polar orthorhombic (Pca21) Hf0.5Zr0.5O2 with Be on 3.12% of the cation sites and compensating vacancies on 1.56% of the O sites, (001) film, in-plane biaxial strain 0%, a single quasi-random Zr16Hf15BeO63 configuration, best (lowest) unconstrained path found for reversing P in 32 f.u. | DFT (LDA) (remark: not checked against measurements) | switching barrier: 25.8 meV per formula unit
zircon (ZrSiO4), Ga incorporated on the Si sublattice | DFT-HSE06 (remark: not checked against measurements) | emission width at 300 K (electron capture at charge 0): 0.72 eV
gaseous C6H5F, name: fluorobenzene | binary-encounter-Bethe (BEB) theory on G0W0 levels//ωB97X-D3(BJ) (remark: not checked against measurements) | total electron-impact ionization cross section at 10 eV: 0.136 Å² | total electron-impact ionization cross section at 12 eV: 0.724 Å² | total electron-impact ionization cross section at 15 eV: 1.93 Å² | total electron-impact ionization cross section at 20 eV: 4.68 Å² | total electron-impact ionization cross section at 30 eV: 9.17 Å² | total electron-impact ionization cross section at 50 eV: 13.1 Å²
Cl on O's site in amorphous Ga-Zn oxide (Ga:Zn = 1:2), mean over sites | HSE06 (relaxed in HSE06) (remark: a learned potential made the glass; not checked against measurements; a lower hop is often missed; one hop doesn't show how mobile it is) | lowest single-hop barrier (charge +1, Cl moves to another place): 1.86 eV
h-BN (P63/mmc), interstitial As | DFT-HSE06 | distance from the As atom to its nearest neighbour, B (charge -3): 2.04 Å
In-Ga-Zn oxide (amorphous, 1:4:1 metal atomic ratio), O atom (bonded to 1 In and 2 Ga at 1.90 to 2.08 Å), no defects, quench #5 | r2SCAN with semicore states (remark: such values missed their lab check; a learned potential made the glass) | quadrupole coupling C_Q of ¹⁷O: 5.53 MHz
GaN (gallium mononitride), complex of B incorporated on the Ga sublattice and Fe incorporated on the Ga sublattice, charge 0, spin 5/2, about C1 symmetry, nucleus: B with 4 N at 1.65 to 1.68 Å, part of the defect, 3.12 Å from the atom with the most spin | r2SCAN on HSE06 geometries | quadrupole coupling eQVzz/h of ¹¹B: 0.14 MHz | net spin on the atom (in its Voronoi cell): 0.010 electrons
hydroxylated (101) face of α-cristobalite SiO2 with 4.9 OH nm⁻² present as single silanols, band of the bend of OH bonded to Hf and Si (the lower in wavenumber of 2 such; one mode per cell) at the reacting site after the step Ta-O-H* + HfCl4 → Ta-O-HfCl3* + HCl (earlier: TaCl5 binds at O-H and loses Cl as HCl, then H2O replaces the grafted group's Cl with OH, releasing HCl (four times)), lateral cell size 1.6 nm² | DFT-PBEsol (remark: not checked against measurements; the product may have lower forms; less sure, as it couples to atoms that were held; rough, from few k-points) | infrared intensity (per cell, summed over both in-plane directions): 14 km/mol
an O vacancy near the interface of amorphous La2O3 on amorphous SiO2, 5.9 Å into the amorphous SiO2 from interface 1, total charge 0, reaction: Si-Si + H2 → Si-H + H-Si | HISS (remark: one path at one site in one model; not checked against measurements) | forward barrier: 2.10 eV | reverse barrier: 2.81 eV | reaction energy (final less initial state): -0.71 eV
cubic OsAl (Pm-3m, cubic), isolated 3.15 nm thick (100) slab, atomic layers: 21, termination: Al on both faces | RPBE on rescaled r2SCAN geometries (remark: this method missed its lab check on elements' work functions) | work function: 3.01 eV
In-Ga-Zn oxide (amorphous, 2:1:1 metal atomic ratio), Zn atom (bonded to 4 O at 1.90 to 2.07 Å), no defects, quench #8 | LAK on r2SCAN geometries (remark: such values missed their lab check; a learned potential made the glass) | quadrupole coupling C_Q of ⁶⁷Zn: 21.1 MHz
single adatom of Cu at a step of type A (square microfacet) on Au(111) | transition-state theory on RPBE with r2SCAN+rVV10's prefactor (remark: the same calculation in r2SCAN+rVV10 missed its lab check on barriers) | rate per path of descending the step by a hop (25 °C): 1.1e+07 s⁻¹ | rate per path of descending the step by a hop (100 °C): 1.3e+08 s⁻¹ | rate per path of descending the step by a hop (250 °C): 2.2e+09 s⁻¹ | rate per path of descending the step by a hop (400 °C): 1.1e+10 s⁻¹
2H-WSe2 (P63/mmc), O on Se's site next to a vacancy of W, 2H polytype, at the measured lattice, charge -3, Cs symmetry, local vibrational mode: the highest of 4 | DFT-HSE06 | harmonic wavenumber: 619 cm-1
free-standing slab model of the (100) surface of polar orthorhombic Pmn2_1 HfO2 containing 8 cation layers, orientation given for a 3.4 × 5.1 × 3.8 Å bulk cell, each surface carrying 3 adsorbed H2O per 39 Å² | r2SCAN+rVV10 (remark: not checked against measurements) | mean bond length of H2O bound to 1 cation (at the surface): 2.34 Å | mean Bader charge of H2O bound to 1 cation (at the surface): -0.01 e
subsurface H migration toward the (111) surface of Mo, H overlayer of 9.7 nm⁻² (5/cell), least-bound adatom moving from its lowest-energy site at 2.15–4.3 Å depth to its lowest-energy site at ≤ 2.15 Å, the rest remaining on the surface, no tunnelling correction | BEEF-vdW + harmonic transition-state theory on rescaled rev-vdW-DF2 geometries and vibrations (remark: not checked against measurements) | log10 of the rate constant in s⁻¹ (200 °C): 11.7 | log10 of the rate constant in s⁻¹ (300 °C): 12.0 | log10 of the rate constant in s⁻¹ (400 °C): 12.2
pristine anatase TiO2(101), Cl atom (bonded to Si, and to Ti of the surface) of intact adsorbed SiMe3Cl, coverage 0.86 × 10¹⁴ cm⁻² | HSE06 ΔSCF on r2SCAN+rVV10 geometries (remark: not checked against measurements; at best metastable, as a reacted form is lower) | core-level Cl 2p3/2 binding-energy shift (relative to Cl bonded to Si in gaseous SiMe3Cl): -0.10 eV
gas-phase reaction of RhCl(CO) with Cl2 giving the oxidative-addition product RhCl3(CO) | r2SCAN-D4//ωB97X-D3(BJ) (remark: the same calculation in ωB97M-V missed its lab check on transition metals' reaction enthalpies) | reaction enthalpy at 298 K: -252.2 kJ/mol
rock-salt MgO with 1 Zn for Mg in 16 formula units, stress-free, space group Im-3m, pseudocubic axes a ≤ b ≤ c, single domain at 0 K and fixed strain | r2SCAN+rVV10 with PBEsol's Born charges and ε∞ (remark: this method missed its lab check; r2SCAN+rVV10 misses the rise in permittivity seen in real (Be,Mg)O films) | mean static permittivity: 9.97 | static permittivity along a: 9.97 | static permittivity along b: 9.97 | static permittivity along c: 9.97
In-Ga-Zn oxide (amorphous, 4:1:1 metal atomic ratio), O atom (bonded to 3 In and 1 Zn; 3.57 Å from the defect) at an O vacancy (charge 0; the missing O was bonded to 2 In and 1 Ga; nearest metals Ga at 1.6 Å, In at 1.8 Å, In at 2.5 Å, In at 3.3 Å and In at 3.5 Å) | HSE06 on r2SCAN geometries (remark: such values missed their lab check; a learned potential made the glass) | quadrupole coupling C_Q of ¹⁷O: 1.13 MHz
breaking of the Si-N bond by H2PO4⁻(aq) in SiN_x modeled as the cluster Si(NHSiH3)F2-NHSiH3, explicit solvation by 3 further H2O, 1 mol dm⁻³ etchant, by an associative mechanism | ωB97M-V/SMD//B3LYP-D4 (remark: this method missed its lab check) | electronic energy of the product complex relative to the separated reactants: -105.3 kJ/mol
clean RuAl(110) surface, ordered monolayer of the amine C6H7N (R-NH2 → RNH2*, R = phenyl), coverage 3.19 molecules nm⁻², 2 per surface cell | BEEF-vdW on rev-vdW-DF2 geometries (remark: not checked against measurements; r2SCAN+rVV10's magnetism here may be an artefact; a ring has leant over, and binds through its carbons) | reaction energy per molecule (from the uncoated surface and the gas, negative if favourable): -0.70 eV
reaction Rh(EtCp)(cod)* → Rh(cod)* + (EtCp)* on Rh(111) precovered with 5.7 CO per nm², 1.57 nm² cell, cod: 1,5-cyclooctadiene | RPBE//rev-vdW-DF2 (remark: any barrier to entering the layer is left out; the saddle is mainly another motion than the bond's breaking) | energy of the transition state relative to the gas-phase reactant: 0.23 eV
In-Ga-Zn oxide (amorphous, 1:3:2 metal atomic ratio), Ga atom (bonded to 4 O; 3.58 Å from the defect) at interstitial H (charge -1; as H on metal; nearest metals Zn at 1.7 Å, Zn at 1.7 Å, Ga at 2.6 Å, Ga at 3.0 Å and Zn at 3.6 Å) | LAK on r2SCAN geometries (remark: such values missed their lab check; a learned potential made the glass; usually not the lowest form at this charge) | quadrupole coupling C_Q of ⁷¹Ga: 20.0 MHz
an O vacancy holding one H in amorphous Sn-Zn oxide (Sn:Zn = 1:1), charge +1, with H bonded to Sn at 1.79 Å, Sn at 2.33 Å, and 2.81 Å from the nearest O | DFT-r2SCAN (remark: a learned potential made the glass; this method's wavenumbers just missed their lab check) | highest harmonic wavenumber of H: 1559 cm-1 | Bader charge of H: -0.45 e
tetragonal (P42/nmc) Hf0.5Zr0.5O2 with Er on 6.25% of the cation sites and compensating vacancies on 1.56% of the O sites, clamped to the polar phase's (001) plane at 0% biaxial strain, in its own lowest orientation, one quasi-random Hf15Zr15Er2O63 cell | DFT (LDA) (remark: the same calculation in r2SCAN+rVV10 missed its lab check; the tetragonal cell is distorted, and is tetragonal only on average) | energy relative to the polar Pca21 film: 20.4 meV per formula unit
cubic diamond (carbon), substitutional Cd dopant, μ_tot(q = 0) = 2 μB, μ_tot(q = -1) = 1 μB | DD-r2SCAN | transition level above valence band (0/-1): 2.70 eV | transition level below conduction band (0/-1): 2.88 eV
protonolysis reaction Ta(CH3)3Cl2(g) + CH3CH2OH(g) → Ta(CH3CH2O)(CH3)2Cl2(g) + CH4(g) | ωB97M-V//ωB97X-D3(BJ) (remark: this method missed its lab check on activation energies) | activation enthalpy at 298 K (from separated reactants, singlet path): 24.6 kJ/mol
solid Os(C17H29)(CO)2H (C17H29 has SMILES CC(C)c1c[c-](C(C)C)c(C(C)C)c1C(C)C), hypothetical molecular crystal built by substitution in the Ru analogue's structure, C2/c, 4 f.u. in the primitive cell, crystallographic disorder replaced by an ordered arrangement | rev-vdW-DF2 (remark: this method missed its lab check on differences between like compounds) | change in zero-point energy on sublimation: -3.4 kJ/mol
SiH3Cl(ads) → SiH3(ads) + Cl(ads) over Cl-precovered (8.5 per nm²) Co/Si-terminated CoSi(100), simulation cell of 1.17 nm² in the surface plane | optB88-vdW//rev-vdW-DF2 (remark: not checked against measurements; the surface itself rearranges; an adsorbed state may be short-lived; the layer rearranges into a higher form than its reference, and a lower one may exist) | reaction energy (each species adsorbed separately): 1.59 eV
V diffusion along the Σ7 (21-30)[0001] symmetric tilt grain boundary in hcp Ru | RPBE (remark: the same calculation in r2SCAN missed its lab check) | segregation energy from its most stable site in bulk Ru (negative if bound): -0.41 eV
tetragonal NbP (niobium monophosphide) (I4_1md, tetragonal), NbAs-type phase, stretched in the [001] direction under uniaxial stress conditions | DFT-r2SCAN | distance between the Nb-P neighbours that the load stretches most (at 12.5% tensile strain): 2.645 Å | distance between the Nb-P neighbours that the load stretches most (at 15% tensile strain): 2.671 Å | distance between the Nb-P neighbours that the load stretches most (at 17.5% tensile strain): 2.700 Å | distance between the Nb-P neighbours that the load stretches most (at 20% tensile strain): 2.731 Å | distance between the Nb-P neighbours that the load stretches most (at 22.5% tensile strain): 2.765 Å | distance between the Nb-P neighbours that the load stretches most (at 25% tensile strain): 2.803 Å
thermal ALD of W on W(110) with a WCp2H2 half-cycle then a H2 half-cycle, doses: 10 Pa for 2 s then 100 Pa for 10 s, with 5 s purges | a mean-field microkinetic model on optB88-vdW//rev-vdW-DF2 (worse than guessing on published processes) (remark: this model missed its lab check; the precursor already loosens a ligand as it lands; the model has no sink for the precursor's carbon, so any that stays limits growth; no growth of W, with solid WC favoured; that may be false, as this functional puts deposition too far uphill) | net W growth per cycle (400 °C): 0.00 atoms/nm²